Relaxed structures from a DFT study of Ru at the coincidence interface of Rh(111) with N-terminated TiN(111)

They can include metastable forms and reference structures, such as a clean host or a free molecule. Learned potentials proposed many of the starting structures, and made any amorphous part.

A periodic cell (N52Rh95RuTi39), relaxed in r2SCAN with the first 42 atoms held:
187
Lattice="10.7495 0 0 -5.3747 9.3093 0 -5.3747 3.1031 21.6533" pbc="T T T"
Ti 5.374 3.112 17.783
Ti -2.484 3.81 17.783
Ti 0.38 4.551 17.793
Ti 3.301 5.223 17.793
Ti -4.519 5.936 17.786
Ti -1.626 6.723 17.834
Ti 1.259 7.416 17.793
Ti -6.606 8.067 17.834
Ti -0.823 9.596 17.786
Ti -8.7 10.267 17.783
Ti -5.842 10.967 17.786
Ti -2.952 11.709 17.834
Ti -3.728 8.833 17.927
N 0.761 2.892 18.72
N 3.7 3.566 18.724
N -1.254 5.034 18.724
N 1.647 5.73 18.673
N -6.202 6.382 18.72
N -0.368 7.916 18.72
N 2.494 8.59 18.724
N -3.282 7.118 18.843
N -5.437 9.304 18.843
N -2.466 10.077 18.843
N -4.146 4.289 18.853
N 0.416 10.743 18.853
N -7.455 11.467 18.853
Rh -2.357 3.338 20.601
Rh 0.396 3.372 20.629
Rh 3.08 3.438 20.626
Rh -5.03 3.458 20.601
Rh -1.055 5.634 20.626
Rh -6.436 5.826 20.629
Rh -3.788 5.757 20.551
Rh -2.447 7.959 20.623
Rh 0.23 7.992 20.629
Rh -7.835 8.117 20.626
Rh -5.126 8.16 20.623
Rh -1.035 10.319 20.551
Rh -9.172 10.393 20.601
Rh -6.362 10.422 20.551
Rh -3.612 10.38 20.623
Rh 1.647 5.73 20.652
Rh 2.973 1.826 1.139
Rh 0.288 1.858 1.14
Rh 1.609 4.162 1.134
Rh -2.399 6.532 1.138
Rh 0.306 6.546 1.133
Rh 3.023 6.481 1.133
Rh 5.678 6.489 1.139
Rh -1.029 8.842 1.14
Rh 4.363 8.831 1.138
Rh 5.685 1.847 1.158
Rh 8.365 1.858 1.158
Rh 4.318 4.141 1.157
Rh -1.065 4.21 1.157
Rh 7.014 4.173 1.158
Rh -3.729 8.834 1.162
Rh 1.685 8.838 1.157
Rh -1.043 1.071 3.33
Rh 1.644 1.074 3.334
Rh 4.33 1.079 3.329
Rh 7.021 1.071 3.345
Rh -2.381 3.407 3.345
Rh 0.305 3.404 3.33
Rh 2.982 3.403 3.343
Rh 5.672 3.405 3.345
Rh -3.724 5.733 3.329
Rh -1.039 5.738 3.343
Rh 1.646 5.731 3.331
Rh 4.332 5.734 3.329
Rh -5.069 8.057 3.334
Rh -2.386 8.061 3.334
Rh 0.301 8.055 3.329
Rh 2.994 8.052 3.343
Rh -1.044 2.617 5.528
Rh 1.641 2.626 5.529
Rh 4.335 2.624 5.54
Rh 7.02 2.627 5.538
Rh 0.296 4.949 5.525
Rh -2.39 4.954 5.54
Rh 2.996 4.952 5.525
Rh 5.686 4.957 5.528
Rh -1.04 7.286 5.529
Rh 1.644 7.289 5.524
Rh 4.335 7.279 5.529
Rh 0.294 9.617 5.528
Rh 2.99 9.614 5.541
Rh -3.727 7.293 5.553
Rh -5.065 9.602 5.553
Rh -2.396 9.606 5.554
Rh 0.326 1.811 7.733
Rh 8.363 1.81 7.734
Rh 2.982 1.857 7.729
Rh 5.64 1.874 7.734
Rh -1.018 4.148 7.711
Rh -3.693 4.2 7.733
Rh 1.652 4.181 7.706
Rh 4.347 4.218 7.71
Rh -5.048 6.55 7.733
Rh -2.379 6.51 7.73
Rh 0.297 6.501 7.706
Rh 2.984 6.514 7.707
Ru -3.729 8.833 7.723
Rh -1.09 8.834 7.733
Rh 1.606 8.829 7.711
Rh 4.333 8.827 7.729
Rh -2.333 3.304 9.892
Rh 0.376 3.344 9.891
Rh 3.061 3.47 9.887
Rh 5.734 3.501 9.89
Rh -1.02 5.635 9.888
Rh 1.646 5.73 9.865
Rh 4.347 5.828 9.891
Rh -2.428 8.004 9.909
Rh 0.211 8.022 9.892
Rh -5.102 8.124 9.908
Rh 2.894 8.088 9.888
Rh -3.661 10.378 9.909
Rh 1.53 10.39 9.893
Rh -3.669 5.697 9.982
Rh -6.477 10.353 9.979
Rh -1.045 10.453 9.977
N -2.019 2.156 11.678
N -4.175 4.344 11.677
N -3.311 7.174 11.669
N -5.375 9.302 11.67
N -2.499 10.026 11.67
N 0.385 10.694 11.679
N 0.799 2.867 11.796
N 3.661 3.545 11.799
N -1.253 5.079 11.8
N 1.647 5.731 11.846
N 4.549 6.43 11.796
N -0.409 7.897 11.796
N 2.532 8.569 11.8
Ti 7.022 2.628 12.595
Ti 4.115 1.866 12.735
Ti -0.849 3.395 12.687
Ti 2.033 4.044 12.725
Ti 4.918 4.739 12.685
Ti -2.935 5.524 12.738
Ti -0.008 6.24 12.726
Ti 2.913 6.911 12.727
Ti -4.971 7.65 12.741
Ti -2.083 8.35 12.742
Ti 0.869 9.062 12.687
Ti -6.992 9.802 12.737
Ti -4.133 10.501 12.74
N 5.375 3.102 14.021
N -2.495 3.816 14.02
N 2.06 10.275 14.021
N 2.47 2.377 14.068
N 0.401 4.536 14.085
N 3.303 5.249 14.085
N -4.549 5.977 14.056
N -1.67 6.694 14.068
N 1.235 7.406 14.085
N -6.609 8.121 14.069
N -3.728 8.833 14.063
N -0.844 9.551 14.055
N -5.791 10.973 14.056
Ti -4.147 4.282 15.231
Ti 0.423 10.747 15.231
Ti -7.461 11.473 15.232
Ti 0.798 2.848 15.263
Ti 3.718 3.554 15.258
Ti -1.273 5.025 15.258
Ti 1.647 5.73 15.26
Ti -6.183 6.436 15.263
Ti -3.31 7.179 15.29
Ti -0.425 7.907 15.263
Ti 2.495 8.613 15.258
Ti -5.37 9.298 15.29
Ti -2.504 10.023 15.29
N 2.058 4.055 16.434
N -0.01 6.212 16.434
N 2.892 6.925 16.434
N -3.728 2.628 16.46
N -0.847 3.34 16.453
N 4.963 4.766 16.453
N -2.907 5.484 16.465
N -4.961 7.644 16.5
N -2.082 8.36 16.5
N 0.823 9.084 16.453
N -7.041 9.797 16.465
N -4.143 10.495 16.499
N -1.238 11.22 16.465

A periodic cell (N52Rh95RuTi39), relaxed in r2SCAN with the first 42 atoms held:
187
Lattice="10.7495 0 0 -5.3747 9.3093 0 -5.3747 3.1031 21.6533" pbc="T T T"
Ti 5.374 3.112 17.783
Ti -2.484 3.81 17.783
Ti 0.38 4.551 17.793
Ti 3.301 5.223 17.793
Ti -4.519 5.936 17.786
Ti -1.626 6.723 17.834
Ti 1.259 7.416 17.793
Ti -6.606 8.067 17.834
Ti -0.823 9.596 17.786
Ti -8.7 10.267 17.783
Ti -5.842 10.967 17.786
Ti -2.952 11.709 17.834
Ti -3.728 8.833 17.927
N 0.761 2.892 18.72
N 3.7 3.566 18.724
N -1.254 5.034 18.724
N 1.647 5.73 18.673
N -6.202 6.382 18.72
N -0.368 7.916 18.72
N 2.494 8.59 18.724
N -3.282 7.118 18.843
N -5.437 9.304 18.843
N -2.466 10.077 18.843
N -4.146 4.289 18.853
N 0.416 10.743 18.853
N -7.455 11.467 18.853
Rh -2.357 3.338 20.601
Rh 0.396 3.372 20.629
Rh 3.08 3.438 20.626
Rh -5.03 3.458 20.601
Rh -1.055 5.634 20.626
Rh -6.436 5.826 20.629
Rh -3.788 5.757 20.551
Rh -2.447 7.959 20.623
Rh 0.23 7.992 20.629
Rh -7.835 8.117 20.626
Rh -5.126 8.16 20.623
Rh -1.035 10.319 20.551
Rh -9.172 10.393 20.601
Rh -6.362 10.422 20.551
Rh -3.612 10.38 20.623
Rh 1.647 5.73 20.652
Rh 2.97 1.827 1.14
Rh 0.285 1.859 1.139
Rh 1.606 4.162 1.134
Rh -2.402 6.531 1.136
Rh 0.303 6.548 1.133
Rh 3.019 6.482 1.134
Rh 5.674 6.49 1.139
Rh -1.031 8.844 1.139
Rh 4.359 8.832 1.139
Rh 5.68 1.847 1.16
Rh 8.364 1.858 1.161
Rh 4.315 4.141 1.156
Rh -1.07 4.21 1.153
Rh 7.012 4.177 1.158
Rh -3.733 8.835 1.16
Rh 1.682 8.84 1.156
Rh -1.045 1.072 3.338
Rh 1.639 1.077 3.333
Rh 4.321 1.079 3.338
Rh 7.015 1.073 3.346
Rh -2.387 3.409 3.345
Rh 0.296 3.408 3.322
Rh 2.976 3.405 3.345
Rh 5.669 3.408 3.338
Rh -3.73 5.737 3.336
Rh -1.044 5.738 3.34
Rh 1.639 5.73 3.332
Rh 4.325 5.733 3.33
Rh -5.075 8.058 3.33
Rh -2.39 8.059 3.324
Rh 0.295 8.054 3.329
Rh 2.987 8.051 3.342
Rh -1.052 2.621 5.528
Rh 1.64 2.618 5.542
Rh 4.319 2.622 5.549
Rh 7.009 2.627 5.54
Rh 0.29 4.948 5.524
Rh -2.398 4.953 5.54
Rh 2.985 4.957 5.522
Rh 5.675 4.954 5.527
Rh -3.734 7.286 5.539
Rh -1.052 7.29 5.532
Rh 1.635 7.287 5.525
Rh 4.332 7.281 5.534
Rh -5.084 9.607 5.536
Rh -2.396 9.621 5.547
Rh 0.293 9.615 5.523
Rh 2.98 9.617 5.542
Rh 0.318 1.829 7.729
Rh 8.346 1.811 7.738
Ru 2.978 1.871 7.735
Rh 5.617 1.875 7.737
Rh -1.027 4.149 7.711
Rh 1.651 4.167 7.711
Rh 4.327 4.204 7.71
Rh 7.044 4.195 7.734
Rh -2.38 6.503 7.727
Rh 0.29 6.499 7.707
Rh 2.973 6.512 7.707
Rh 5.683 6.534 7.728
Rh -1.086 8.848 7.726
Rh 1.594 8.831 7.714
Rh 4.311 8.829 7.727
Rh -3.731 8.85 7.706
Rh -2.348 3.3 9.895
Rh 0.361 3.347 9.9
Rh 3.048 3.472 9.881
Rh 5.727 3.506 9.902
Rh -1.032 5.636 9.888
Rh 1.636 5.731 9.866
Rh 4.338 5.83 9.892
Rh -2.441 8 9.927
Rh 0.2 8.021 9.891
Rh -5.114 8.128 9.917
Rh 2.885 8.093 9.888
Rh -3.678 10.379 9.905
Rh -1.086 10.438 9.92
Rh 1.496 10.393 9.914
Rh -3.681 5.706 9.959
Rh -6.484 10.353 9.961
N -2.017 2.156 11.681
N -4.172 4.34 11.683
N -3.309 7.174 11.671
N -5.37 9.305 11.673
N -2.496 10.028 11.667
N 0.402 10.699 11.701
N 0.801 2.867 11.797
N 3.664 3.538 11.797
N -1.252 5.08 11.8
N 1.648 5.729 11.847
N 4.548 6.426 11.796
N -0.402 7.898 11.798
N 2.536 8.571 11.802
Ti 7.03 2.629 12.603
Ti 4.123 1.859 12.724
Ti -0.846 3.395 12.687
Ti 2.037 4.043 12.728
Ti 4.92 4.736 12.682
Ti -2.935 5.526 12.735
Ti -0.006 6.239 12.726
Ti 2.913 6.91 12.727
Ti -4.97 7.649 12.736
Ti -2.078 8.35 12.738
Ti 0.874 9.063 12.689
Ti -6.986 9.803 12.736
Ti -4.13 10.503 12.742
N 5.377 3.101 14.024
N -2.493 3.817 14.023
N 2.066 10.274 14.028
N 2.472 2.377 14.069
N 0.403 4.535 14.085
N 3.306 5.248 14.084
N -4.548 5.976 14.055
N -1.667 6.695 14.067
N 1.238 7.406 14.087
N -6.607 8.12 14.069
N -3.725 8.833 14.061
N -0.841 9.551 14.056
N -5.788 10.973 14.058
Ti -4.144 4.283 15.233
Ti 0.425 10.747 15.234
Ti -7.457 11.472 15.234
Ti 0.799 2.848 15.264
Ti 3.72 3.553 15.257
Ti -1.272 5.026 15.259
Ti 1.649 5.728 15.26
Ti -6.181 6.434 15.261
Ti -3.309 7.18 15.29
Ti -0.423 7.905 15.262
Ti 2.498 8.612 15.26
Ti -5.367 9.296 15.291
Ti -2.502 10.024 15.29
N 2.059 4.055 16.435
N -0.009 6.212 16.435
N 2.893 6.924 16.434
N -3.727 2.628 16.46
N -0.846 3.341 16.453
N 4.964 4.766 16.453
N -2.906 5.484 16.466
N -4.959 7.644 16.5
N -2.081 8.36 16.499
N 0.824 9.084 16.453
N -7.039 9.797 16.466
N -4.141 10.495 16.499
N -1.237 11.219 16.466

A periodic cell (N52Rh95RuTi39), relaxed in r2SCAN with the first 42 atoms held:
187
Lattice="10.7495 0 0 -5.3747 9.3093 0 -5.3747 3.1031 21.6533" pbc="T T T"
Ti 5.374 3.112 17.783
Ti -2.484 3.81 17.783
Ti 0.38 4.551 17.793
Ti 3.301 5.223 17.793
Ti -4.519 5.936 17.786
Ti -1.626 6.723 17.834
Ti 1.259 7.416 17.793
Ti -6.606 8.067 17.834
Ti -0.823 9.596 17.786
Ti -8.7 10.267 17.783
Ti -5.842 10.967 17.786
Ti -2.952 11.709 17.834
Ti -3.728 8.833 17.927
N 0.761 2.892 18.72
N 3.7 3.566 18.724
N -1.254 5.034 18.724
N 1.647 5.73 18.673
N -6.202 6.382 18.72
N -0.368 7.916 18.72
N 2.494 8.59 18.724
N -3.282 7.118 18.843
N -5.437 9.304 18.843
N -2.466 10.077 18.843
N -4.146 4.289 18.853
N 0.416 10.743 18.853
N -7.455 11.467 18.853
Rh -2.357 3.338 20.601
Rh 0.396 3.372 20.629
Rh 3.08 3.438 20.626
Rh -5.03 3.458 20.601
Rh -1.055 5.634 20.626
Rh -6.436 5.826 20.629
Rh -3.788 5.757 20.551
Rh -2.447 7.959 20.623
Rh 0.23 7.992 20.629
Rh -7.835 8.117 20.626
Rh -5.126 8.16 20.623
Rh -1.035 10.319 20.551
Rh -9.172 10.393 20.601
Rh -6.362 10.422 20.551
Rh -3.612 10.38 20.623
Rh 1.647 5.73 20.652
Rh 2.974 1.826 1.139
Rh 0.288 1.858 1.14
Rh 1.609 4.162 1.133
Rh -2.398 6.532 1.139
Rh 0.305 6.546 1.133
Rh 3.022 6.481 1.133
Rh 5.678 6.489 1.139
Rh -1.028 8.843 1.14
Rh 4.363 8.831 1.139
Rh 5.684 1.846 1.16
Rh 8.367 1.857 1.161
Rh 4.319 4.141 1.155
Rh -1.066 4.208 1.16
Rh 7.015 4.175 1.159
Rh -3.729 8.834 1.16
Rh 1.686 8.839 1.156
Rh -1.039 1.07 3.338
Rh 1.646 1.075 3.331
Rh 4.329 1.078 3.339
Rh 7.021 1.07 3.345
Rh -2.38 3.408 3.346
Rh 0.308 3.406 3.33
Rh 2.983 3.405 3.342
Rh 5.672 3.406 3.343
Rh -3.723 5.736 3.337
Rh -1.036 5.738 3.342
Rh 1.647 5.731 3.331
Rh 4.331 5.734 3.329
Rh -5.069 8.057 3.33
Rh -2.383 8.061 3.332
Rh 0.303 8.053 3.33
Rh 2.994 8.05 3.342
Rh -1.044 2.622 5.529
Rh 1.64 2.623 5.53
Rh 4.336 2.624 5.542
Rh 7.025 2.63 5.529
Rh -2.387 4.955 5.542
Rh 0.299 4.951 5.527
Rh 2.995 4.952 5.524
Rh 5.686 4.954 5.526
Rh -3.724 7.283 5.54
Rh -1.041 7.29 5.536
Rh 1.645 7.288 5.524
Rh 4.34 7.28 5.533
Rh -5.071 9.608 5.539
Rh -2.385 9.611 5.543
Rh 0.298 9.618 5.53
Rh 2.99 9.615 5.54
Rh 0.319 1.826 7.731
Rh 8.361 1.811 7.735
Rh 3.003 1.871 7.745
Rh 5.639 1.876 7.74
Rh -1.017 4.149 7.714
Rh -3.692 4.196 7.735
Rh 1.655 4.181 7.711
Rh 4.35 4.22 7.709
Rh -2.369 6.499 7.733
Rh 0.3 6.503 7.712
Rh 2.983 6.511 7.71
Rh 5.696 6.531 7.733
Rh -3.727 8.832 7.705
Rh 1.61 8.827 7.709
Rh 4.321 8.826 7.729
Rh -1.068 8.853 7.757
Rh -2.336 3.297 9.898
Rh 0.377 3.342 9.895
Rh 3.071 3.456 9.892
Rh 5.725 3.481 9.883
Rh -1.019 5.635 9.892
Rh 1.648 5.728 9.87
Rh 4.348 5.823 9.896
Rh -2.419 8.012 9.917
Rh 0.211 8.027 9.906
Rh -5.1 8.124 9.918
Rh 2.896 8.088 9.891
Rh -3.649 10.381 9.906
Rh 1.518 10.387 9.879
Rh -3.671 5.697 9.992
Rh -6.469 10.348 9.975
Ru -1.057 10.428 10.047
N -2.468 10.043 11.639
N 0.343 10.688 11.649
N -2.026 2.154 11.675
N -4.179 4.342 11.673
N -3.309 7.172 11.668
N -5.373 9.306 11.665
N 0.798 2.868 11.796
N 3.66 3.55 11.808
N -1.253 5.075 11.801
N 1.646 5.732 11.847
N 4.545 6.431 11.796
N -0.406 7.886 11.804
N 2.528 8.569 11.801
Ti 7.012 2.625 12.588
Ti -0.853 3.389 12.684
Ti 2.031 4.047 12.723
Ti 4.917 4.744 12.687
Ti -2.936 5.518 12.737
Ti -0.009 6.232 12.735
Ti 2.912 6.912 12.728
Ti -4.97 7.653 12.735
Ti -2.078 8.339 12.74
Ti 0.866 9.056 12.689
Ti -6.993 9.803 12.732
Ti -4.122 10.502 12.732
Ti 4.112 1.887 12.777
N 5.374 3.102 14.022
N -2.499 3.815 14.016
N 2.054 10.277 14.013
N -5.79 10.972 14.05
N 2.469 2.377 14.07
N 0.4 4.535 14.087
N 3.302 5.251 14.088
N -4.55 5.978 14.054
N -1.671 6.693 14.068
N 1.234 7.406 14.086
N -6.609 8.122 14.066
N -3.725 8.836 14.054
N -0.844 9.549 14.058
Ti -4.15 4.278 15.23
Ti 0.423 10.745 15.234
Ti -7.463 11.471 15.228
Ti 0.8 2.848 15.261
Ti 3.717 3.557 15.262
Ti -1.277 5.024 15.257
Ti 1.646 5.734 15.261
Ti -6.183 6.439 15.263
Ti -3.311 7.18 15.285
Ti -0.426 7.91 15.263
Ti 2.494 8.616 15.256
Ti -5.369 9.299 15.286
Ti -2.505 10.021 15.292
N 2.056 4.056 16.435
N -0.012 6.211 16.434
N 2.892 6.926 16.434
N -3.727 2.627 16.459
N -0.848 3.34 16.45
N 4.963 4.768 16.453
N -2.908 5.483 16.464
N -4.961 7.645 16.499
N -2.083 8.359 16.5
N 0.824 9.084 16.453
N -7.04 9.798 16.464
N -4.143 10.495 16.499
N -1.239 11.22 16.467

A periodic cell (N52Rh95RuTi39), relaxed in r2SCAN with the first 42 atoms held:
187
Lattice="10.7495 0 0 -5.3747 9.3093 0 -5.3747 3.1031 21.6533" pbc="T T T"
Ti 5.374 3.112 17.783
Ti -2.484 3.81 17.783
Ti 0.38 4.551 17.793
Ti 3.301 5.223 17.793
Ti -4.519 5.936 17.786
Ti -1.626 6.723 17.834
Ti 1.259 7.416 17.793
Ti -6.606 8.067 17.834
Ti -0.823 9.596 17.786
Ti -8.7 10.267 17.783
Ti -5.842 10.967 17.786
Ti -2.952 11.709 17.834
Ti -3.728 8.833 17.927
N 0.761 2.892 18.72
N 3.7 3.566 18.724
N -1.254 5.034 18.724
N 1.647 5.73 18.673
N -6.202 6.382 18.72
N -0.368 7.916 18.72
N 2.494 8.59 18.724
N -3.282 7.118 18.843
N -5.437 9.304 18.843
N -2.466 10.077 18.843
N -4.146 4.289 18.853
N 0.416 10.743 18.853
N -7.455 11.467 18.853
Rh -2.357 3.338 20.601
Rh 0.396 3.372 20.629
Rh 3.08 3.438 20.626
Rh -5.03 3.458 20.601
Rh -1.055 5.634 20.626
Rh -6.436 5.826 20.629
Rh -3.788 5.757 20.551
Rh -2.447 7.959 20.623
Rh 0.23 7.992 20.629
Rh -7.835 8.117 20.626
Rh -5.126 8.16 20.623
Rh -1.035 10.319 20.551
Rh -9.172 10.393 20.601
Rh -6.362 10.422 20.551
Rh -3.612 10.38 20.623
Rh 1.647 5.73 20.652
Rh 2.974 1.828 1.139
Rh 0.288 1.859 1.137
Rh 1.609 4.163 1.133
Rh -2.399 6.532 1.138
Rh 0.306 6.547 1.133
Rh 3.022 6.482 1.133
Rh 5.678 6.488 1.139
Rh -1.028 8.843 1.139
Rh 4.363 8.833 1.137
Rh 5.683 1.847 1.159
Rh 8.366 1.859 1.16
Rh 4.319 4.141 1.156
Rh -1.066 4.21 1.155
Rh 7.014 4.176 1.16
Rh -3.731 8.835 1.158
Rh 1.684 8.84 1.155
Rh -1.04 1.071 3.336
Rh 1.643 1.076 3.329
Rh 4.327 1.077 3.336
Rh 7.022 1.07 3.345
Rh -2.38 3.409 3.345
Rh 0.305 3.404 3.323
Rh 2.98 3.406 3.342
Rh 5.672 3.407 3.345
Rh -3.724 5.739 3.336
Rh -1.037 5.74 3.343
Rh 1.645 5.733 3.333
Rh 4.33 5.736 3.329
Rh -5.071 8.059 3.329
Rh -2.387 8.063 3.323
Rh 0.303 8.054 3.33
Rh 2.995 8.053 3.336
Rh -1.046 2.623 5.527
Rh 1.64 2.626 5.532
Rh 4.334 2.627 5.539
Rh 7.021 2.627 5.538
Rh -2.392 4.952 5.534
Rh 0.297 4.962 5.532
Rh 2.996 4.954 5.521
Rh 5.684 4.958 5.526
Rh -3.725 7.285 5.538
Rh -1.036 7.286 5.541
Rh 1.636 7.285 5.534
Rh 4.338 7.283 5.533
Rh -5.074 9.609 5.54
Rh -2.388 9.612 5.537
Rh 0.298 9.621 5.524
Rh 2.987 9.613 5.542
Rh 0.315 1.832 7.728
Rh 8.359 1.813 7.735
Rh 2.988 1.872 7.726
Rh 5.644 1.876 7.732
Rh -3.691 4.199 7.731
Rh -1.01 4.166 7.71
Rh 1.645 4.203 7.707
Rh 4.346 4.22 7.71
Rh -2.351 6.499 7.728
Ru 0.303 6.502 7.714
Rh 2.967 6.514 7.708
Rh 5.694 6.534 7.728
Rh -3.726 8.834 7.707
Rh -1.064 8.823 7.726
Rh 1.594 8.814 7.715
Rh 4.317 8.826 7.727
Rh -2.331 3.305 9.893
Rh 0.377 3.344 9.896
Rh 3.062 3.471 9.886
Rh 5.739 3.506 9.892
Rh -1.029 5.638 9.878
Rh 1.65 5.73 9.861
Rh 4.347 5.831 9.89
Rh -2.432 8.006 9.925
Rh 0.212 8.027 9.883
Rh -5.104 8.129 9.916
Rh 2.898 8.092 9.896
Rh -3.658 10.38 9.917
Rh 1.527 10.395 9.897
Rh -3.67 5.707 9.958
Rh -6.472 10.354 9.96
Rh -1.05 10.449 9.955
N -2.02 2.157 11.68
N -4.174 4.341 11.68
N -3.309 7.174 11.669
N -5.375 9.302 11.67
N -2.498 10.026 11.669
N 0.389 10.694 11.683
N 0.798 2.87 11.796
N 3.662 3.544 11.799
N -1.25 5.08 11.803
N 1.642 5.733 11.846
N 4.548 6.426 11.796
N -0.4 7.895 11.795
N 2.531 8.571 11.803
Ti 7.022 2.628 12.594
Ti 4.117 1.863 12.731
Ti -0.85 3.395 12.686
Ti 2.034 4.046 12.724
Ti 4.919 4.737 12.684
Ti -2.935 5.524 12.732
Ti -0.009 6.24 12.729
Ti 2.912 6.911 12.725
Ti -4.97 7.65 12.736
Ti -2.08 8.35 12.736
Ti 0.869 9.063 12.695
Ti -6.989 9.803 12.734
Ti -4.132 10.503 12.736
N 5.375 3.101 14.022
N -2.495 3.817 14.022
N 2.062 10.276 14.024
N 2.47 2.377 14.068
N 0.401 4.535 14.087
N 3.304 5.249 14.084
N -4.548 5.977 14.055
N -1.669 6.695 14.068
N 1.236 7.406 14.088
N -6.609 8.12 14.068
N -3.727 8.833 14.06
N -0.843 9.551 14.055
N -5.79 10.973 14.056
Ti -4.146 4.282 15.231
Ti 0.423 10.748 15.233
Ti -7.461 11.473 15.232
Ti 0.799 2.848 15.263
Ti 3.718 3.554 15.258
Ti -1.273 5.025 15.259
Ti 1.647 5.731 15.26
Ti -6.183 6.435 15.261
Ti -3.31 7.179 15.289
Ti -0.425 7.907 15.263
Ti 2.496 8.613 15.259
Ti -5.368 9.298 15.289
Ti -2.503 10.024 15.288
N 2.058 4.055 16.434
N -0.01 6.212 16.435
N 2.893 6.925 16.435
N -3.728 2.628 16.46
N -0.847 3.34 16.453
N 4.963 4.767 16.453
N -2.907 5.484 16.465
N -4.96 7.644 16.499
N -2.082 8.36 16.499
N 0.823 9.084 16.453
N -7.04 9.797 16.465
N -4.142 10.495 16.499
N -1.238 11.22 16.465
